DFT-PBE predicts that ordered In$_{0.8}$Al$_{0.2}$P (No. 44) (at 4 GPa) has a mean electron mass of 0.10 electron masses. PET-OMAD-S (machine-learned potential) predicts that AuAg12In3 (Pmmm) (-0.8% uniaxial strain along [010]) has an energy relative to the unstrained cell of 0.300 meV/atom and a uniaxial stress, positive in tension of -0.693 GPa. DFT-PBEsol predicts that ScInN2 (R-3m) has a density of 6.582 g/cm³ and a mean distance to the nearest neighbour of 2.261 Å. DFT-PBE predicts that a sheet of GeSb2STe3 has a mean electron mass of 0.10 electron masses. DFT-PBEsol gives MoZrTi$_2$Si$_4$ (No. 47) a density of states within about 0.2 eV of the Fermi level of 0.512 states/eV per atom. DFT-PBE gives GePb2C3 (C2/m) an energy of formation of 1.00 eV per atom. GFN1-xTB (tight binding) predicts that zinc-blende InP (F-43m) (+0.8% uniaxial strain along [001]) has an energy relative to the unstrained cell of 0.253 meV/atom and a uniaxial stress, positive in tension of 0.379 GPa. DFT-r2SCAN predicts that Ge$_2$Sn$_3$SiN$_8$ (No. 6) (+1.5% biaxial strain in the (100) plane, other dimensions held) (remark: doubtful) has a hole mass (harmonic mean over directions) of 2.166 m_e. Experiment gives unstrained BeO (P63mc) a static permittivity of 6.9 (ceramic, 97% BeO). DFT-PBEsol gives wurtzite BeO (P63mc) (+2.25% shear strain between [0001] and [11-20]) a static permittivity of 7.1. Experimentally, unstrained Mg2SiO4 (forsterite, Pnma) has a band gap of 8.7 eV (300 K, normal-incidence specular reflectance). HSE06@PBE predicts that Mg$_2$SiO$_4$ (No. 164) (-1% uniaxial strain along [0001]) has a theoretical smallest direct gap of 6.658 eV. DFT-PBEsol predicts that ordered Hf$_{1.5}$Zr$_{1.5}$O (No. 5) (+1% biaxial strain in the (001) plane) has a volume of 17.3 Å³ per atom. WC gives Cd7SeSTe5 (Cm, No. 8) a mean electron mass of 0.06 electron masses.